Simulation summary

According to learned potential, on a structure that it relaxed and DFT didn't, Mn3Ni12W (111) in Im-3m, cubic (slab: large) has an adsorption energy of Cl by a learned potential, on a structure that it relaxed and DFT didn't of -1.77 eV.
At the learned potential, on a structure that it relaxed and DFT didn't level, the (023) surface of Y3Mg2Cu3 in Cmcm (slab: large) shows an adsorption energy of Cl by a learned potential, on a structure that it relaxed and DFT didn't of -3.33 eV, an adsorption energy of OH by a learned potential, on a structure that it relaxed and DFT didn't of -2.80 eV and an adsorption energy of Cl less that of OH by a learned potential, on a structure that it relaxed and DFT didn't of -0.533 eV.